Calculated properties

non-crystalline SiO2 of normal mass density from a bond-switching simulation, one HF molecule | transition-state theory on rev-vdW-DF2 on r2SCAN+rVV10 geometries (remark: not checked against measurements; the glass is a bond-switching model; may hold only below about 10^3 Pa; uncertain by an order of magnitude or more; a real film may be far more permeable) | log10 P (P in mol m⁻¹ s⁻¹ Pa⁻¹, dilute gas, 25 °C, median of 5 cells) -16.9